Relaxed structures from a DFT study of interstitial C near the interface of nitrided SiO2 on the polar faces of 4H-SiC

They can include metastable forms and reference structures, such as a clean host or a free molecule. Learned potentials proposed many of the starting structures, and made any amorphous part.

A periodic cell (C84H3N13O62Si122, charge -1, net moment 1 μB), relaxed in HSE06:
284
Lattice="11.0972 0 0 -0.4268 11.089 0 -0.4669 -0.38 26.8402" pbc="T T T"
C 8.021 0.645 0.576
C 2.059 2.044 0.729
C 3.31 7.274 0.709
C 0.202 7.918 0.695
C 10.17 2.9 0.845
C 6.338 6.631 0.779
C 1.221 5.041 0.889
N 8.407 8.773 0.915
N 5.418 9.562 0.91
N 10.573 10.944 0.928
N 5.037 1.353 0.979
N 4.16 4.241 1.019
N 9.251 5.783 1.05
N 2.47 10.23 0.97
N 7.221 3.461 1.148
Si 5.911 4.724 1.207
Si 9.756 1.1 1.338
Si 5.043 7.848 1.335
Si 2.007 8.524 1.34
Si 10.064 9.266 1.325
Si 7.125 9.975 1.282
Si 1.602 0.307 1.374
Si 6.73 1.832 1.427
Si 3.781 2.571 1.399
Si 2.965 5.484 1.441
Si 8.044 7.058 1.401
Si 4.161 10.744 1.401
Si 0.797 3.309 1.451
Si 8.818 4.074 1.503
Si -0.159 6.219 1.489
C 9.704 1.104 3.241
C 5.881 4.793 3.236
C 4.999 7.763 3.24
C 2.003 8.474 3.242
C 10.143 9.215 3.235
C 7.146 9.998 3.214
C 1.598 0.359 3.268
C 6.728 1.798 3.306
C 3.732 2.56 3.291
C 0.772 3.311 3.319
C 2.897 5.545 3.311
C -0.103 6.265 3.341
C 7.994 7.033 3.289
C 4.154 10.705 3.287
C 8.873 4.06 3.357
Si 6.289 0.099 3.915
Si 3.306 0.847 3.912
Si 0.32 1.582 3.899
Si 8.425 2.323 3.915
Si 5.456 3.081 3.885
Si 2.481 3.808 3.924
Si 10.575 4.539 3.949
Si 7.556 5.296 3.904
Si 4.622 6.021 3.88
Si 1.61 6.764 3.917
Si 9.699 7.511 3.913
Si 6.713 8.267 3.873
Si 3.719 8.98 3.886
Si 0.738 9.716 3.882
Si 8.853 10.459 3.863
C 6.288 0.104 5.811
C 3.306 0.849 5.806
C 0.317 1.585 5.793
C 8.431 2.324 5.806
C 5.451 3.072 5.791
C 2.466 3.812 5.809
C 10.573 4.548 5.825
C 7.571 5.3 5.802
C 4.601 6.035 5.787
C 1.604 6.77 5.809
C 9.703 7.513 5.803
C 6.711 8.258 5.784
C 3.72 8.98 5.793
C 0.742 9.714 5.784
C 8.85 10.455 5.77
Si 1.597 0.347 6.402
Si 9.706 1.085 6.399
Si 6.72 1.836 6.415
Si 3.749 2.579 6.408
Si 0.756 3.313 6.413
Si 8.848 4.064 6.402
Si 5.869 4.8 6.412
Si 2.898 5.542 6.407
Si -0.11 6.284 6.413
Si 7.992 7.022 6.413
Si 5.008 7.755 6.411
Si 2.021 8.49 6.426
Si 10.132 9.234 6.412
Si 7.144 9.97 6.415
Si 4.153 10.702 6.423
C 1.597 0.343 8.285
C 9.704 1.082 8.28
C 6.719 1.842 8.31
C 3.749 2.583 8.292
C 0.752 3.316 8.297
C 8.841 4.07 8.28
C 5.862 4.801 8.309
C 2.894 5.543 8.293
C -0.119 6.29 8.292
C 7.995 7.023 8.313
C 5.006 7.755 8.309
C 2.018 8.491 8.327
C 10.133 9.24 8.309
C 7.141 9.972 8.309
C 4.151 10.705 8.32
Si -0.103 -0.126 8.932
Si 7.999 0.609 8.93
Si 5.011 1.347 8.935
Si 2.051 2.058 8.883
Si 10.106 2.818 8.86
Si 7.144 3.574 8.928
Si 4.159 4.308 8.94
Si 1.179 5.078 8.883
Si 9.281 5.785 8.926
Si 6.285 6.525 8.936
Si 0.305 8.002 8.95
Si 8.426 8.75 8.935
Si 5.433 9.473 8.942
Si 3.302 7.259 8.95
Si 2.442 10.215 8.953
C 2.058 2.05 10.745
C 10.096 2.818 10.711
C 1.177 5.092 10.745
C -0.097 -0.114 10.838
C 8 0.616 10.828
C 5.004 1.349 10.831
C 7.15 3.581 10.825
C 9.284 5.784 10.83
C 6.286 6.528 10.834
C 8.427 8.762 10.83
C 5.425 9.466 10.844
C 4.159 4.312 10.851
C 3.291 7.253 10.859
C 0.289 8.001 10.859
C 2.433 10.211 10.864
Si 0.744 3.318 11.133
Si 9.72 1.127 11.428
Si 6.711 1.857 11.43
Si 8.877 4.048 11.428
Si 8.001 7.031 11.426
Si 7.131 9.983 11.445
Si 1.601 0.379 11.495
Si 3.716 2.585 11.452
Si 5.877 4.806 11.467
Si 2.856 5.524 11.48
Si -0.11 6.259 11.48
Si 4.997 7.734 11.484
Si 1.995 8.478 11.479
Si 10.128 9.265 11.469
Si 4.151 10.709 11.452
C 0.743 3.315 12.858
C 9.737 1.158 13.328
C 6.693 1.872 13.299
C 8.913 4.037 13.347
C 8.008 7.045 13.29
C 7.118 9.995 13.332
C 4.145 10.697 13.343
C 3.697 2.6 13.361
C 5.915 4.818 13.382
C 2.832 5.488 13.418
C -0.12 6.237 13.434
C 4.977 7.707 13.406
C 1.975 8.469 13.364
C 10.12 9.301 13.379
C 1.6 0.404 13.482
Si 6.263 0.149 13.93
Si 0.368 1.827 13.881
Si 8.416 2.346 13.91
Si 2.22 3.722 13.872
Si -0.364 4.368 13.885
Si 7.674 5.319 13.911
Si 9.686 7.57 13.943
Si 3.691 8.967 13.918
Si 8.809 10.544 13.938
Si 3.343 0.876 13.989
Si 5.431 3.116 13.976
Si 4.559 5.947 14.039
Si 6.708 8.25 13.957
Si 1.574 6.718 14.071
Si 0.727 9.73 14.055
C 0.744 3.286 15.171
H 6.722 8.245 15.437
O 8.395 2.188 15.549
O 7.961 5.447 15.524
O 3.491 8.924 15.54
O 3.646 0.96 15.611
O 8.55 10.738 15.572
N 6.305 0.405 15.67
N 5.383 3.097 15.738
O 4.548 5.662 15.678
N 9.511 7.772 15.654
N 0.744 9.418 15.8
N 1.634 6.785 15.851
Si 7.921 0.757 16.177
Si 5.062 1.458 16.268
H 0.73 3.258 16.259
Si 2.135 8.427 16.276
Si 8.984 6.322 16.419
Si 5.017 4.489 16.718
O 10.353 5.445 16.691
Si -0.612 8.771 16.678
Si 0.608 6.253 17.162
O 6.112 5.196 17.693
O 8.202 6.788 17.724
O 0.035 7.682 17.702
O 7.891 0.898 17.753
O 3.934 3.92 17.822
O 2.591 8.431 17.803
O 9.784 9.689 17.806
O 4.902 1.499 17.879
Si 6.855 6.377 18.503
O 1.148 5.661 18.593
Si 3.99 2.564 18.72
O 5.942 7.703 18.68
O 0.259 0.669 18.782
O 2.496 1.986 18.884
Si 10.001 10.486 19.189
Si 7.6 0.399 19.254
Si 2.454 8.866 19.337
O 2.048 10.43 19.341
O 5.999 10.365 19.29
Si 1.702 0.754 19.519
O 8.977 -0.26 19.724
Si 5.521 8.866 19.733
O 7.405 5.847 19.915
O 10.096 6.229 20.034
Si 0.638 6.402 19.99
O 3.93 8.794 19.979
O 7.405 1.733 20.134
O 1.404 7.854 20.054
O 4.605 2.719 20.189
O -0.394 9.866 20.548
Si 8.779 5.54 20.713
O 8.863 3.912 20.821
O 1.403 0.92 21.11
O 6.233 8.513 21.128
Si 7.863 2.737 21.332
O 1.084 5.702 21.374
Si 5.071 2.573 21.729
Si 0.19 10.754 21.802
O 6.471 3.388 21.869
O 7.613 10.519 22.097
O 5.439 1.064 22.199
O 8.6 6.152 22.181
O 8.606 1.912 22.512
Si 6.676 9.27 22.472
O 10.514 0.158 22.734
O 3.851 3.018 22.661
O 1.243 9.997 22.765
Si 8.956 0.404 22.992
Si 1.153 5.758 22.985
O 5.406 9.83 23.277
O 1.668 4.3 23.412
O 6.301 5.934 23.432
Si 7.731 6.671 23.421
O 7.526 8.262 23.36
O 2.156 6.91 23.479
Si 5.308 0.226 23.581
O -0.23 6.073 23.741
O 3.754 0.148 23.919
Si 3.08 3.702 23.898
Si 1.992 10.387 24.157
O 4.028 4.911 24.327
O 4.454 7.51 24.448
O 8.608 0.026 24.541
Si 5.159 6.048 24.579
O 6.145 0.861 24.828
O 8.53 6.471 24.797
Si 2.875 7.551 24.765
O 2.347 9.047 24.948
O 2.641 2.638 25.048
O 1.503 0.22 25.093
Si 10.032 6.028 25.125
O -0.034 2.215 25.243
O 8.291 2.335 25.398
O 9.927 4.464 25.529
Si 7.611 0.846 25.551
Si 1.452 1.722 25.691
Si 9.736 2.902 25.88
O 2.602 6.715 26.134
O -0.357 7.121 26.134
C 5.78 5.753 26.222
O 5.73 4.409 26.31
H 0.787 4.668 26.64

A periodic cell (C84H3N13O62Si122, charge -2), relaxed in HSE06:
284
Lattice="11.0972 0 0 -0.4268 11.089 0 -0.4669 -0.38 26.8402" pbc="T T T"
N 7.111 2.697 0.085
C 7.165 4.102 0.307
C 7.996 0.467 0.564
C 6.24 6.6 0.646
C 2.017 2.026 0.717
C 10.139 2.922 0.714
C 3.258 7.262 0.718
C 0.245 7.968 0.706
C 1.194 5.045 0.885
N 8.378 8.716 0.878
N 5.363 9.531 0.909
N 10.532 10.935 0.893
N 4.88 1.231 0.957
N 4.123 4.252 0.999
N 9.333 5.921 0.976
N 2.406 10.191 0.966
Si 9.672 1.082 1.246
Si 6.615 1.58 1.229
Si 7.103 9.909 1.227
Si 1.547 0.289 1.345
Si 8.854 4.249 1.276
Si 5.764 4.896 1.329
Si 7.987 7.037 1.295
Si 5.004 7.829 1.267
Si 10.031 9.258 1.283
Si 3.733 2.538 1.365
Si 0.745 3.299 1.393
Si 2.911 5.488 1.432
Si 1.978 8.517 1.363
Si 4.073 10.67 1.387
Si -0.133 6.284 1.466
C 1.552 0.351 3.247
C 9.664 1.11 3.178
C 6.675 1.838 3.151
C 8.8 4.071 3.196
C 5.84 4.802 3.229
C 7.943 7.024 3.223
C 4.953 7.752 3.212
C 10.099 9.216 3.204
C 7.103 9.977 3.182
C 3.685 2.559 3.259
C 0.72 3.306 3.272
C 2.856 5.54 3.306
C -0.135 6.273 3.322
C 1.968 8.471 3.26
C 4.105 10.685 3.277
Si 6.253 0.107 3.834
Si 8.378 2.336 3.788
Si 5.409 3.067 3.824
Si 7.533 5.304 3.844
Si 6.668 8.257 3.832
Si 8.806 10.464 3.809
Si 3.262 0.838 3.879
Si 0.268 1.58 3.851
Si 2.427 3.803 3.889
Si 10.513 4.535 3.866
Si 4.567 6.037 3.873
Si 1.569 6.763 3.911
Si 9.648 7.511 3.863
Si 3.685 8.968 3.878
Si 0.693 9.713 3.863
C 8.383 2.334 5.72
C 5.411 3.074 5.741
C 8.811 10.461 5.73
C 6.253 0.12 5.752
C 3.263 0.851 5.78
C 0.274 1.586 5.756
C 2.42 3.811 5.782
C 10.518 4.545 5.764
C 7.533 5.3 5.753
C 4.56 6.035 5.774
C 1.564 6.768 5.802
C 9.657 7.516 5.767
C 6.67 8.255 5.756
C 3.685 8.977 5.786
C 0.7 9.715 5.768
Si 9.658 1.095 6.344
Si 1.554 0.351 6.372
Si 6.685 1.844 6.362
Si 3.709 2.581 6.372
Si 0.707 3.314 6.37
Si 8.803 4.061 6.352
Si 5.834 4.798 6.375
Si 2.856 5.539 6.388
Si -0.159 6.281 6.373
Si 7.951 7.023 6.378
Si 4.973 7.756 6.394
Si 1.981 8.492 6.408
Si 10.087 9.237 6.377
Si 7.104 9.977 6.366
Si 4.119 10.709 6.385
C 9.662 1.091 8.239
C 8.802 4.071 8.243
C 1.56 0.35 8.261
C 6.684 1.847 8.271
C 3.714 2.589 8.264
C 0.712 3.323 8.265
C 5.828 4.803 8.281
C 2.858 5.545 8.277
C -0.159 6.291 8.262
C 7.957 7.024 8.286
C 4.97 7.757 8.296
C 1.98 8.495 8.312
C 10.092 9.243 8.283
C 7.102 9.978 8.275
C 4.118 10.712 8.293
Si 10.068 2.823 8.828
Si -0.143 -0.119 8.899
Si 7.961 0.615 8.896
Si 4.977 1.352 8.906
Si 2.014 2.065 8.854
Si 7.109 3.576 8.899
Si 4.125 4.311 8.919
Si 1.141 5.082 8.859
Si 9.244 5.786 8.898
Si 6.251 6.527 8.915
Si 3.265 7.262 8.933
Si 0.265 8.005 8.924
Si 8.386 8.755 8.907
Si 5.397 9.478 8.918
Si 2.407 10.221 8.929
C 2.027 2.058 10.722
C 10.063 2.824 10.684
C 1.145 5.099 10.728
C -0.132 -0.107 10.813
C 7.964 0.623 10.803
C 4.972 1.356 10.811
C 7.117 3.586 10.803
C 4.128 4.319 10.838
C 9.251 5.789 10.81
C 6.255 6.532 10.82
C 3.258 7.258 10.846
C 0.256 8.006 10.841
C 8.391 8.769 10.81
C 5.391 9.472 10.826
C 2.402 10.218 10.848
Si 0.711 3.325 11.112
Si 9.686 1.134 11.403
Si 6.677 1.864 11.415
Si 3.685 2.591 11.438
Si 8.844 4.052 11.406
Si 7.971 7.037 11.411
Si 10.095 9.272 11.449
Si 7.096 9.991 11.428
Si 4.119 10.716 11.439
Si 1.569 0.386 11.474
Si 5.847 4.811 11.458
Si 2.824 5.531 11.471
Si -0.141 6.266 11.467
Si 4.965 7.739 11.47
Si 1.962 8.483 11.466
C 0.715 3.322 12.839
C 9.705 1.164 13.306
C 6.661 1.881 13.29
C 8.884 4.042 13.328
C 7.984 7.056 13.281
C 7.085 10.007 13.319
C 4.115 10.706 13.336
C 3.67 2.608 13.354
C 5.892 4.827 13.381
C 2.805 5.495 13.421
C -0.146 6.246 13.432
C 4.948 7.713 13.397
C 1.946 8.475 13.356
C 10.092 9.31 13.363
C 1.572 0.413 13.469
Si 6.231 0.161 13.933
Si 0.337 1.833 13.861
Si 8.386 2.351 13.897
Si 2.188 3.728 13.861
Si -0.394 4.374 13.868
Si 7.657 5.328 13.906
Si 9.662 7.583 13.945
Si 6.68 8.259 13.944
Si 3.662 8.975 13.911
Si 8.78 10.55 13.921
Si 3.316 0.886 13.99
Si 5.402 3.126 13.983
Si 4.537 5.954 14.046
Si 0.699 9.738 14.047
Si 1.548 6.727 14.087
C 0.707 3.29 15.153
H 6.698 8.255 15.424
O 8.372 2.187 15.535
O 7.981 5.453 15.514
O 3.468 8.934 15.534
O 3.623 0.978 15.615
O 8.523 10.738 15.554
N 6.273 0.425 15.678
N 5.354 3.115 15.749
O 4.546 5.676 15.689
N 9.506 7.788 15.66
N 0.724 9.434 15.791
N 1.62 6.803 15.875
Si 7.9 0.758 16.175
H 0.688 3.263 16.241
Si 5.029 1.481 16.299
Si 2.114 8.452 16.288
Si 8.996 6.33 16.422
Si 5.006 4.508 16.747
O 10.364 5.458 16.719
Si -0.622 8.797 16.697
Si 0.605 6.277 17.216
O 7.908 0.872 17.748
O 6.118 5.201 17.72
O 8.214 6.789 17.724
O 0.016 7.706 17.721
O 3.914 3.943 17.847
O 2.555 8.5 17.816
O 9.831 9.745 17.834
O 4.866 1.545 17.914
Si 6.895 6.365 18.544
O 1.149 5.691 18.649
O 5.984 7.691 18.722
Si 3.993 2.619 18.808
O 0.281 0.687 18.914
O 2.52 2.005 19.066
Si 7.62 0.394 19.262
O 6.009 10.368 19.285
Si 10.021 10.487 19.266
Si 2.469 8.892 19.372
O 2.072 10.453 19.435
Si 1.714 0.76 19.679
Si 5.552 8.87 19.758
O 8.546 10.796 19.751
O 7.504 5.843 19.931
O 3.958 8.783 19.965
O 7.454 1.757 20.096
Si 0.736 6.39 20.113
O 1.434 7.874 20.092
O 4.627 2.892 20.255
O 10.202 6.229 20.258
O -0.407 9.845 20.629
O 8.975 3.9 20.811
Si 8.827 5.524 20.821
O 6.247 8.535 21.156
O 1.39 0.857 21.27
Si 7.975 2.716 21.315
O 1.362 5.714 21.447
Si 5.178 2.684 21.779
O 6.618 3.42 21.859
Si 0.164 10.673 21.945
O 5.437 1.114 22.084
O 7.638 10.483 22.203
O 8.496 6.048 22.292
O 8.73 1.856 22.434
Si 6.656 9.261 22.538
O 10.499 0.036 22.909
O 4.16 3.238 22.879
O 1.228 9.86 22.86
Si 8.934 0.397 23.134
Si 1.534 5.833 23.068
O 5.355 9.863 23.266
O 7.417 8.191 23.413
Si 5.297 0.3 23.494
O 2.673 6.896 23.494
O 2.008 4.41 23.632
Si 7.757 6.636 23.608
O 3.715 0.216 23.725
O 0.133 6.246 23.761
O 6.471 5.826 24.045
Si 3.363 3.728 24.206
Si 2.12 10.302 24.163
O 8.453 0.195 24.655
O 6.079 1.046 24.68
O 8.832 6.67 24.792
Si 3.251 7.479 24.903
O 2.786 9.037 24.888
O 2.768 2.511 25.111
O 8.45 2.52 25.12
O 4.283 4.704 25.072
Si 10.293 6.125 25.083
O 1.629 0.097 25.162
O 0.086 2.199 25.164
O 4.798 7.208 25.163
O 10.166 4.54 25.42
Si 5.604 5.674 25.465
Si 7.444 1.244 25.631
Si 1.521 1.636 25.674
Si 9.853 2.966 25.725
O 6.707 4.428 25.949
O 2.479 6.755 26.158
O -0.191 7.198 26.157
H 0.787 4.687 26.639

A periodic cell (C83H3N13O62Si122), relaxed in r2SCAN:
283
Lattice="11.0972 0 0 -0.4268 11.089 0 -0.4669 -0.38 26.8402" pbc="T T T"
C 7.986 0.671 0.508
C 6.239 6.546 0.513
C 2.021 2.041 0.693
C 10.167 2.93 0.743
C 3.258 7.29 0.685
C 0.22 7.947 0.678
C 1.175 5.056 0.836
N 8.351 8.766 0.816
N 5.386 9.559 0.84
N 4.997 1.363 0.909
N 9.231 5.809 0.936
N 2.433 10.239 0.92
N 10.531 10.956 0.858
N 7.19 3.511 1.014
N 4.071 4.277 0.964
Si 5.759 4.79 1.182
Si 7.964 7.042 1.244
Si 5.005 7.839 1.238
Si 10.026 9.271 1.248
Si 7.09 9.982 1.207
Si 1.562 0.312 1.331
Si 9.731 1.122 1.269
Si 3.729 2.581 1.345
Si 1.98 8.548 1.335
Si 4.12 10.74 1.34
Si 6.674 1.788 1.358
Si 0.775 3.319 1.398
Si 8.88 4.13 1.409
Si 2.886 5.517 1.413
Si -0.179 6.252 1.433
C 7.113 10.014 3.143
C 1.559 0.364 3.222
C 9.674 1.123 3.175
C 6.703 1.837 3.221
C 3.693 2.575 3.235
C 5.826 4.819 3.155
C 7.932 7.034 3.162
C 4.967 7.767 3.157
C 1.973 8.491 3.22
C 10.101 9.224 3.164
C 4.124 10.72 3.226
C 0.733 3.322 3.264
C 8.82 4.067 3.256
C 2.845 5.561 3.275
C -0.149 6.275 3.281
Si 5.409 3.096 3.831
Si 7.512 5.315 3.829
Si 4.567 6.046 3.839
Si 9.645 7.52 3.838
Si 6.675 8.277 3.803
Si 3.692 8.993 3.841
Si 0.697 9.726 3.846
Si 8.819 10.473 3.805
Si 6.259 0.117 3.854
Si 3.269 0.856 3.867
Si 0.287 1.593 3.856
Si 8.4 2.334 3.857
Si 2.438 3.82 3.887
Si 10.535 4.55 3.894
Si 1.563 6.781 3.887
C 0.283 1.597 5.749
C 8.397 2.34 5.747
C 5.417 3.089 5.734
C 7.533 5.312 5.732
C 4.564 6.049 5.741
C 9.657 7.523 5.737
C 6.678 8.27 5.721
C 3.693 8.992 5.747
C 0.704 9.726 5.744
C 8.817 10.471 5.716
C 6.258 0.125 5.751
C 3.272 0.861 5.761
C 2.429 3.824 5.769
C 10.53 4.558 5.769
C 1.563 6.782 5.774
Si 1.563 0.359 6.371
Si 9.673 1.099 6.362
Si 6.688 1.853 6.376
Si 3.714 2.592 6.375
Si 0.719 3.325 6.38
Si 8.809 4.077 6.363
Si 5.834 4.815 6.375
Si 2.86 5.554 6.379
Si -0.153 6.296 6.375
Si 7.954 7.034 6.369
Si 4.978 7.769 6.376
Si 1.988 8.504 6.394
Si 10.093 9.244 6.372
Si 7.111 9.984 6.369
Si 4.123 10.717 6.386
C 9.672 1.096 8.243
C 8.807 4.082 8.242
C 1.567 0.357 8.253
C 6.688 1.855 8.271
C 3.719 2.596 8.259
C 0.719 3.33 8.261
C 5.832 4.813 8.272
C 2.863 5.556 8.263
C -0.153 6.302 8.255
C 7.962 7.034 8.271
C 4.977 7.768 8.275
C 1.989 8.504 8.294
C 10.1 9.249 8.271
C 7.109 9.984 8.267
C 4.123 10.718 8.284
Si 10.075 2.832 8.836
Si -0.134 -0.115 8.905
Si 7.968 0.621 8.902
Si 4.981 1.359 8.912
Si 2.019 2.072 8.861
Si 7.113 3.586 8.903
Si 4.129 4.32 8.918
Si 1.147 5.09 8.862
Si 9.249 5.798 8.901
Si 6.255 6.538 8.912
Si 3.272 7.272 8.929
Si 0.274 8.014 8.923
Si 8.394 8.762 8.907
Si 5.403 9.485 8.917
Si 2.414 10.228 8.931
C 2.031 2.064 10.726
C 10.071 2.832 10.689
C 1.151 5.103 10.728
C -0.124 -0.103 10.815
C 7.971 0.628 10.804
C 4.977 1.36 10.812
C 7.122 3.592 10.804
C 4.132 4.323 10.835
C 9.256 5.796 10.808
C 6.26 6.539 10.814
C 3.265 7.265 10.841
C 0.264 8.012 10.836
C 8.398 8.773 10.807
C 5.398 9.478 10.823
C 2.409 10.223 10.847
Si 0.718 3.33 11.131
Si 9.693 1.139 11.411
Si 6.684 1.868 11.422
Si 3.691 2.595 11.446
Si 8.85 4.06 11.414
Si 7.975 7.043 11.416
Si 7.103 9.995 11.433
Si 4.125 10.721 11.447
Si 1.576 0.39 11.483
Si 5.851 4.817 11.46
Si 2.832 5.536 11.475
Si -0.136 6.272 11.469
Si 4.971 7.746 11.474
Si 1.969 8.489 11.472
Si 10.103 9.275 11.454
C 0.722 3.325 12.857
C 9.711 1.168 13.312
C 6.669 1.882 13.296
C 8.888 4.048 13.337
C 7.986 7.056 13.285
C 7.095 10.008 13.325
C 4.123 10.71 13.344
C 3.677 2.607 13.361
C 5.893 4.83 13.38
C 2.815 5.5 13.425
C -0.141 6.25 13.432
C 4.955 7.72 13.4
C 1.953 8.48 13.362
C 10.099 9.309 13.368
C 1.581 0.414 13.482
Si 6.241 0.16 13.941
Si 0.344 1.835 13.881
Si 8.394 2.356 13.907
Si 2.199 3.731 13.878
Si -0.388 4.379 13.884
Si 7.653 5.33 13.912
Si 9.663 7.582 13.948
Si 3.67 8.98 13.92
Si 8.791 10.551 13.925
Si 3.324 0.887 14.007
Si 5.41 3.128 13.984
Si 6.686 8.262 13.956
Si 4.546 5.962 14.053
Si 1.553 6.727 14.085
Si 0.704 9.741 14.059
C 0.717 3.294 15.179
H 6.7 8.256 15.437
O 8.384 2.19 15.548
O 7.953 5.454 15.529
O 3.473 8.941 15.546
O 3.637 0.976 15.637
O 8.546 10.735 15.563
N 6.291 0.417 15.691
O 4.573 5.692 15.701
N 9.494 7.779 15.664
N 5.368 3.113 15.751
N 0.721 9.43 15.809
N 1.619 6.796 15.873
Si 7.92 0.754 16.18
Si 5.053 1.479 16.308
H 0.699 3.269 16.268
Si 2.118 8.442 16.289
Si 8.992 6.315 16.425
Si 5.032 4.507 16.743
O 10.365 5.443 16.697
Si -0.638 8.786 16.697
Si 0.598 6.268 17.205
O 6.164 5.153 17.73
O 0.004 7.697 17.732
O 7.937 0.862 17.76
O 8.263 6.746 17.772
O 2.564 8.434 17.82
O 9.76 9.718 17.827
O 4.922 1.556 17.934
O 3.936 3.961 17.856
Si 6.919 6.326 18.55
O 1.109 5.672 18.653
O 5.99 7.652 18.676
O 0.313 0.661 18.833
Si 4.021 2.631 18.798
O 2.545 2.008 19.002
Si 10.028 10.489 19.222
Si 7.636 0.386 19.264
O 6.057 10.326 19.307
Si 2.475 8.861 19.36
O 2.105 10.434 19.39
Si 1.749 0.752 19.587
Si 5.557 8.821 19.713
O 9.025 -0.209 19.804
O 7.488 5.815 19.972
O 3.967 8.763 19.959
O 7.406 1.741 20.114
Si 0.709 6.381 20.101
O 1.436 7.856 20.111
O 4.609 2.891 20.283
O 10.173 6.228 20.338
O -0.362 9.815 20.557
O 8.986 3.856 20.874
Si 8.803 5.486 20.867
O 6.235 8.415 21.111
O 1.436 0.863 21.187
Si 7.957 2.68 21.328
O 1.357 5.667 21.416
Si 5.182 2.699 21.79
Si 0.24 10.659 21.833
O 6.627 3.425 21.896
O 5.467 1.133 22.129
O 7.681 10.271 22.194
O 8.408 5.941 22.372
O 8.642 1.744 22.463
Si 6.581 9.136 22.495
O 10.563 0.018 22.793
O 1.299 9.884 22.791
O 4.199 3.255 22.933
Si 8.998 0.254 22.997
Si 1.499 5.831 23.017
O 5.295 9.833 23.173
O 2.572 6.972 23.438
Si 5.297 0.266 23.484
O 7.121 8.015 23.474
O 2.032 4.456 23.645
O 0.085 6.171 23.721
Si 7.737 6.562 23.695
O 3.733 0.276 23.803
Si 2.087 10.373 24.132
Si 3.364 3.757 24.22
O 6.639 5.627 24.432
O 8.646 -0.018 24.571
O 6.168 0.856 24.736
O 8.877 6.826 24.784
Si 3.133 7.566 24.832
O 2.694 9.107 24.913
O 4.733 7.351 24.965
O 1.551 0.16 25.088
O 2.741 2.559 25.126
O 4.291 4.766 25.09
Si 10.269 6.107 25.052
O 0.016 2.232 25.161
O 8.312 2.356 25.317
O 9.955 4.52 25.361
Si 5.404 5.925 25.437
Si 7.62 0.861 25.479
Si 1.476 1.68 25.656
Si 9.773 2.946 25.758
O 2.517 6.744 26.102
O -0.141 7.133 26.129
O 5.979 3.571 26.64
H 0.778 4.677 26.587
